Calculated properties

LAK on r²SCAN geometries gives a Ga atom (bonded to 4 O; 3.49 Å from the defect) at an O vacancy (charge +2; the missing O was bonded to 3 In; nearest metals In at 2.2 Å, In at 2.3 Å, In at 2.4 Å, Zn at 2.8 Å and Ga at 3.4 Å) in amorphous InGaZnO4 (cooled at 3 K/ps) (remark: such values missed their lab check; a learned potential made the glass; includes a lasting rearrangement of the glass; the sign means little, as η is near 1) a ⁷¹Ga quadrupole coupling constant (C_Q) of 10.9 MHz.
transition-state theory on optB88-vdW//r²SCAN+rVV10 gives the reaction O-[C5H13O2Si]* + Mo(NtBu)2(NMe2)2 → O-Mo(NtBu)2(NMe2)* + [C5H13O2Si]NMe2 (Mo(NtBu)2(NMe2)2 = bis(tert-butylimido)bis(dimethylamido)molybdenum) at a full inhibitor layer of trimethoxy(propyl)silane (bound by Si(nPr)(OMe)3 + H* → SiC5H13O2* + CH4O; 2.8 per nm²) on a-SiO2 (4.1 OH/nm²) (1.45 nm² surface unit cell, gas-phase pressure of 10 Pa) (remark: not checked against measurements; from a constrained structure, not a true saddle; one patch of a glass that a learned potential made; the final products' energy is unknown; the slab has a lower form; with estimated vibrations) a log10 of the net turnover frequency in s⁻¹ at 150 °C, neglecting competing reactions of -54.5, a log10 of the net turnover frequency in s⁻¹ at 250 °C, neglecting competing reactions of -45.6 and a log10 of the net turnover frequency in s⁻¹ at 350 °C, neglecting competing reactions of -39.6.
r²SCAN+rVV10 gives the band of the bend of SiH bonded to three Si (4 modes per cell) at the reacting site before the step Si2H6(g) → SiH3* + SiH3* (at two bonded surface atoms (bare Ge and bare Ge)) on otherwise hydrogen-covered silicon (110) face (slab model with a cell area of 1.3 nm²) an intensity-weighted harmonic frequency ΣI_iω_i/ΣI_i of 625 cm⁻¹ and a harmonic wavenumber ν̃ of the deuterated analogue (D instead of H) of 468 cm⁻¹.
r²SCAN + Landauer transport gives Ti at the Σ3 (111)[1-10] symmetric tilt grain boundary in bcc Mo (Mo-site substitution, solute areal density 2.91 nm⁻²) (remark: this method missed its lab check on pure metals' clean boundaries; the solute hardly binds there; the solute's site lies off the boundary plane; may not be converged) a solute-induced increase in specific grain boundary resistance of 0.017 fΩ m², an AR of 0.804 fΩ m², a mean reflection coefficient for electrons of 49.3 % and an area-normalised Landauer conductance, G/A of 0.6133 ×10¹⁵ S/m².
HSE06 gives fluorine in an interstitial position (F(i)) in HfO2 (hafnium oxide) [P42/nmc] (remark: a lower state may be missing; the host's gap may be too narrow; this method missed its lab check) a transition level (+4/+3) above E_v of 0.94 eV and a transition level (+4/+3) below E_c of 5.37 eV.
rev-vdW-DF2//r²SCAN+rVV10 gives the etch step *Ru + *OH + HCl(g) → *Ru-Cl + H2O(g) (HCl turning OH into H2O; once the site has reacted with 1 HCl) on Ru(0001), with a quarter layer of O in hcp hollows (2×2) (in-plane supercell area: 1.01 nm2) (remark: not checked against measurements; a better way to the gas may need less) an energy change on desorption of the gaseous product of 0.26 eV.
RPBE//rev-vdW-DF2 gives COOH* dissociation to CO2* + H* at the (111) surface of copper (remark: not checked against measurements) a reaction energy with each species adsorbed separately of -0.89 eV.